Simulation summary

According to r2SCAN+rVV10, a Cl atom (in ClMoO2; bonded to Mo) of the adsorbed product of the step MoO2Cl2 → MoO2Cl* + Cl* on bare InAs(110) (coverage 0.64 per nm²) (remark: the product may have lower forms) has a r(Cl-Mo) of 2.24 Å and a height along the surface normal, measured from the adsorbate-free slab's topmost heavy atom of 3.2 Å.

According to r2SCAN+rVV10, a Cl atom (bonded to Mo) of intact adsorbed MoOCl4 on clean TiN(100) surface (adsorption density 0.86 nm⁻²) (remark: partly dissociated, with a bond stretched by over 18%; may be in another magnetic state) has a r(Cl-Mo) of 2.33 Å and a height along the surface normal, measured from the adsorbate-free slab's topmost heavy atom of 4.6 Å.

According to r2SCAN+rVV10, a Cl atom (bonded to Mo; one of 2 alike) of intact adsorbed MoO2Cl2 on OH/H-terminated AlN(10-10) (one OH on each top-layer Al, one H on each top-layer N) (adsorption density 1.08 nm⁻²) (remark: the surface is metastable, as it has a lower form) has a r(Cl-Mo) of 2.36 Å and a height along the surface normal, measured from the adsorbate-free slab's topmost heavy atom of 1.3 Å.